DFT results

compound & symmetry & method & remark & energy relative to the composition-weighted average of YCuC and LuCuC in their P42/mmc forms [meV atom⁻¹] \\
\hline
YLuCu2C2 & Fmmm & vdW-DF & doubtful: it includes the strain energy of another functional's geometry & 1.355 \\
Cu4Lu3YC4 & I-42m & PBEsol & - & 0.966 \\